DFT results

With r²SCAN, we obtain for S on Si's site in 4H-SiC [P63mc] (4H polytype, charge 0, Cs symmetry) an average S–C bond length over 3 bonds to the defect S of 1.811 Å and a total magnetic moment (spin contribution) of 0 μ_B.